DFT results

a mean-field microkinetic model on RPBE//rev-vdW-DF2 (worse than guessing on published processes) predicts that thermal ALD of PtSi on Si-terminated PtSi(011) (axes b < a < c) from Pt(acac)2, then SiHCl3, then H2 (doses: 10 Pa for 2 s then 100 Pa for 10 s then 100 Pa for 10 s, with 5 s purges, acac: acetylacetonate) (remark: this model missed its lab check; the model has no sink for the precursor's carbon, so any that stays limits growth; saturation is unsure, as dense layers rebuild the surface; no growth of PtSi; that may be false, as this functional puts deposition too far uphill) has a net Pt gain per ALD cycle at a substrate temperature of 400 °C of 0.00 atoms/nm² and a net Si gain per ALD cycle at a substrate temperature of 400 °C of 0.00 atoms/nm².